Calculated properties

1. LaAs2 (space group P21/c), (010) surface, 6.8 Å film: r2SCAN work function 4.25 eV
2. CaCoSi (space group P4/nmm), (100)-oriented surface, thickness t = 5.8 Å: LDA work function 2.95 eV